Computed values

Calculations on the reaction O-H* + SnBr4 → O-SnBr3* + HBr (first ligand exchange) on a-InGaZnO4 at a surface coverage of 6.9 OH/nm² (simulation cell of area 1.16 nm²) with r²SCAN+rVV10 (remark: one patch of a glass that a learned potential made; other bonds change too) yield a post-reaction HOMO level of the slab relative to E_vac (any gaseous by-product removed) of -6.83 eV, a slab LUMO energy relative to vacuum after the reaction step (any gaseous product removed) of -5.09 eV and a μ_after − μ_before for the surface in this step (per cell, outward component, without any gaseous product) of -0.74 e Å.
Calculations on the etch step *Ga + *SbH2 + HCl(g) → *Ga-Cl + SbH3(g) (HCl turning SbH2 into SbH3; once the site has reacted with 2 HCl) on unpassivated GaSb(110) surface (in-plane cell area of 1.58 nm²) with r²SCAN+rVV10 (remark: its k-points omit Γ, so the gap may be too wide) yield a slab HOMO energy vs. vacuum before the reaction step of -5.49 eV, a position of the slab's lowest empty level prior to reaction, with the vacuum level set to zero of -4.17 eV, an E_HOMO of the reacted slab (E_vac = 0, any gas product removed) of -5.71 eV and a lowest unoccupied energy level of the slab relative to vacuum after the reaction step and removal of any gaseous product of -4.43 eV.
With r²SCAN+rVV10, we obtain for the etch step (*Si)SiF3 + Br2(g) → *SiBr + SiBrF3(g) (Br2 breaking the last Si-Si back bond; once the site has reacted with 2 F2) on F-Si(100) surface (2×1, 1 F on each dimer atom) (in-plane cell area of 1.18 nm²) (remark: its k-points omit Γ, so the gap may be too wide) a slab HOMO energy vs. vacuum before the reaction step of -6.89 eV and a position of the slab's lowest empty level prior to reaction, with the vacuum level set to zero of -5.26 eV.
With r²SCAN+rVV10, we obtain for the etch step (*N)(*O)2Si(NH2) + HF(g) + NH3(g) → (*N)(*O)SiF(NH2) + *OH + NH3(g) (HF breaking the Si-O back bond, with NH3 as the proton's relay) on amorphous Si2N2O surface bearing 1.7 NH2 groups, 3.4 OH groups and 3.4 NH groups per square nanometer (Si site with initial bond lengths Si-O 1.63, 1.64 Å and Si-N 1.71, 1.72 Å, breaking the 1.63 Å bond, 1.18 nm² cell) (remark: one patch of a glass that a learned potential made; one site of one small amorphous model; the surface is metastable, as it has a lower form) a slab HOMO energy vs. vacuum before the reaction step of -5.58 eV and a position of the slab's lowest empty level prior to reaction, with the vacuum level set to zero of -1.15 eV.
Calculations on the reaction O-Ti(OiPr)3* + H2O → O-Ti(OH)(OiPr)2* + iPrOH (co-reactant's ligand exchange; following O-H* + Ti(OiPr)4 → O-Ti(OiPr)3* + iPrOH; the grafted Ti is bonded to two O of the surface) on monoclinic ZrO2(-111) hydroxylated to 4.5 bridging OH/nm² (simulation cell of area 1.33 nm²) with r²SCAN+rVV10 yield a slab HOMO energy vs. vacuum before reaction of -6.06 eV, a slab ε_LUMO referenced to the vacuum level (before reaction) of -1.94 eV and a change in outward electric dipole moment per cell on forming the activated complex from the unreacted surface of 0.10 e Å.
Calculations on the etch step (*O)SiF3 + H2O(g) → *OH + SiF3(OH)(g) (H2O breaking the last Si-O back bond; once the site has reacted with 2 HF) on low-cristobalite SiO2(101) with 4.9 NH2 per square nanometre (in-plane cell area of 1.63 nm²) with r²SCAN+rVV10 (remark: the surface is metastable, as it has a lower form) yield a slab HOMO energy vs. vacuum before the reaction step of -6.18 eV, a position of the slab's lowest empty level prior to reaction, with the vacuum level set to zero of -0.70 eV and a change Δp in the outward component of the cell's electric dipole moment from the starting surface to the activated complex of -0.22 e Å.
With r²SCAN+rVV10, we obtain for the reaction N-H* + PO(OMe)3 → N-PO(OMe)2* + MeOH (first ligand exchange) on β-Si3N4(0001) slab with 6.0 NH2 and 6.0 NH surface sites per nm² (simulation cell of area 1.50 nm²) a slab HOMO energy vs. vacuum before reaction of -4.24 eV, a slab ε_LUMO referenced to the vacuum level (before reaction) of -0.54 eV and a change in outward electric dipole moment per cell on forming the activated complex from the unreacted surface of -0.25 e Å.
Calculations on an H-decorated MoS2 single layer, 5.7 H adatoms per nm² (cell area 1.40 nm²) with HSE06//r²SCAN+rVV10 (remark: a rebuilt layer, which a real surface needn't reach) yield an E_VBM − E_vac of the slab of -5.30 eV and a slab EC relative to the vacuum level of -4.30 eV.
Calculations on the etch step *GaF + *NH + HF(g) + HF(g) → *GaF-F + *NH-H + HF(g) (HF splitting its H-F bond over GaF and NH, with a second HF as the proton's relay) on GaN(10-10), with one F on each top Ga and one H on each top N (0.99 nm² cell) with r²SCAN+rVV10 yield a slab HOMO energy vs. vacuum before the reaction step of -8.09 eV, a position of the slab's lowest empty level prior to reaction, with the vacuum level set to zero of -5.20 eV, an E_HOMO of the reacted slab (E_vac = 0, any gas product removed) of -8.24 eV and a lowest unoccupied energy level of the slab relative to vacuum after the reaction step and removal of any gaseous product of -5.41 eV.
With r²SCAN+rVV10, we obtain for the etch step (*Ge)2SiCl2 + H(g) → (*Ge)SiHCl2 + *Ge• (H• breaking the Si-Ge back bond, from the Si side; once the site has reacted with 1 Cl2) on (2×1) Si0.5Ge0.5(100) with one chlorine atom chemisorbed on each atom of the surface dimers (site with one Si having initial d(Si–Cl) = 2.03, 2.09 Å and d(Si–Ge) = 2.37, 2.43 Å, breaking the 2.43 Å bond, cell area 1.22 nm²) (remark: includes the strain of a crowded layer; its k-points omit Γ, so the gap may be too wide; one random arrangement of the alloy) a slab HOMO energy vs. vacuum before the reaction step of -6.29 eV and a position of the slab's lowest empty level prior to reaction, with the vacuum level set to zero of -4.82 eV.
Calculations on the etch step *Al + *OH + HF(g) + H2O(g) → *Al-F + H2O(g) + H2O(g) (HF turning OH into H2O, with H2O as the proton's relay) on AlN(10-10), with one OH on each top Al and one H on each top N (0.93 nm² cell) with r²SCAN+rVV10 (remark: the surface is metastable, as it has a lower form) yield an E_HOMO of the reacted slab (E_vac = 0, any gas product removed) of -7.17 eV, a lowest unoccupied energy level of the slab relative to vacuum after the reaction step and removal of any gaseous product of -2.07 eV and a Δμ⊥ per cell (outward positive, post-step minus pre-step surface, any gas product gone) of -0.11 e Å.
Calculations on the reaction O-H* + SiH2Cl2 → O-SiH2Cl* + HCl (first ligand exchange) on bixbyite-phase In2O3(111) with a hydroxyl coverage of 3.4 bridging OH per nm² (simulation cell of area 1.78 nm²) with r²SCAN+rVV10 (remark: other bonds change too) yield a post-reaction HOMO level of the slab relative to E_vac (any gaseous by-product removed) of -6.01 eV, a slab LUMO energy relative to vacuum after the reaction step (any gaseous product removed) of -4.26 eV and a μ_after − μ_before for the surface in this step (per cell, outward component, without any gaseous product) of -0.26 e Å.
With r²SCAN+rVV10, we obtain for the reaction O-H* + O-In(OH)2* → (O)2In(OH)* + H2O (condensation; following O-H* + InMe3 → O-InMe2* + CH4 and then O-InMe2* + H2O → O-InMe(OH)* + CH4 and then O-InMe(OH)* + H2O → O-In(OH)2* + CH4; the grafted In is bonded to one O and two OH of the surface) on hydroxylated Al2O3(0001) of the α phase, with 15.3 bridging OH groups per nm² (simulation cell of area 1.37 nm²) a post-reaction HOMO level of the slab relative to E_vac (any gaseous by-product removed) of -5.69 eV, a slab LUMO energy relative to vacuum after the reaction step (any gaseous product removed) of -1.87 eV and a μ_after − μ_before for the surface in this step (per cell, outward component, without any gaseous product) of 0.04 e Å.
Calculations on the reaction O-H* + Zr(NMe2)4 → O-Zr(NMe2)3* + HNMe2 (first ligand exchange) on monoclinic HfO2(001) hydroxylated to 7.6 bridging OH/nm² (simulation cell of area 1.06 nm²) with r²SCAN+rVV10 yield a slab HOMO energy vs. vacuum before reaction of -7.11 eV, a slab ε_LUMO referenced to the vacuum level (before reaction) of -2.31 eV, a post-reaction HOMO level of the slab relative to E_vac (any gaseous by-product removed) of -5.08 eV and a slab LUMO energy relative to vacuum after the reaction step (any gaseous product removed) of -1.87 eV.
With r²SCAN+rVV10, we obtain for the etch step H(g) → H (on the site's neighbour Ge), with the surface's Ge-Ge parted (the first reaction of H• near the Ge-Ge back bond of (*Ge)2GeH2; once the site has reacted with 1 H2) on H-Ge(100) surface (2×1, 1 H on each dimer atom) (in-plane cell area of 1.28 nm²) (remark: its k-points omit Γ, so the gap may be too wide) a slab HOMO energy vs. vacuum before the reaction step of -4.93 eV and a position of the slab's lowest empty level prior to reaction, with the vacuum level set to zero of -3.45 eV.
Calculations on the etch step *Sn + *OH + HBr(g) → *Sn-Br + H2O(g) (HBr turning OH into H2O) on hydroxylated rutile SnO2(110), with 4.7 terminal OH and 4.7 bridging OH per nm² (in-plane cell area of 1.29 nm²) with r²SCAN+rVV10 (remark: sensitive to the slab's thickness) yield a slab HOMO energy vs. vacuum before the reaction step of -7.49 eV, a position of the slab's lowest empty level prior to reaction, with the vacuum level set to zero of -5.20 eV, an E_HOMO of the reacted slab (E_vac = 0, any gas product removed) of -7.37 eV and a lowest unoccupied energy level of the slab relative to vacuum after the reaction step and removal of any gaseous product of -5.39 eV.
Calculations on the reaction O-ZnCl* + H2O → O-Zn(OH)* + HCl (co-reactant's ligand exchange; following O-H* + ZnCl2 → O-ZnCl* + HCl; the grafted Zn is bonded to one O and one OH of the surface) on wurtzite-type ZnO(0001) with a hydroxyl coverage of 5.6 bridging OH per nm² (simulation cell of area 1.08 nm²) with r²SCAN+rVV10 (remark: other bonds change too; the polar slab has an unscreened field; the reference surface relaxed to a lower form; the surface rearranged as it relaxed) yield a post-reaction HOMO level of the slab relative to E_vac (any gaseous by-product removed) of -5.40 eV, a slab LUMO energy relative to vacuum after the reaction step (any gaseous product removed) of -3.86 eV and a μ_after − μ_before for the surface in this step (per cell, outward component, without any gaseous product) of 0.27 e Å.
With r²SCAN+rVV10, we obtain for the etch step (*Si)CH3 + *Si-H → *Si-*Si + CH4(g) (CH4 leaving, with a neighbour's H; once the site has reacted with 2 H2) on (000-1)-oriented 4H-SiC in which every outermost carbon atom carries one hydrogen atom (in-plane cell area of 0.98 nm²) (remark: on the hexagonally stacked one of this polytype's two terraces) a slab HOMO energy vs. vacuum before the reaction step of -4.30 eV, a position of the slab's lowest empty level prior to reaction, with the vacuum level set to zero of -1.42 eV and a change Δp in the outward component of the cell's electric dipole moment from the starting surface to the activated complex of -0.06 e Å.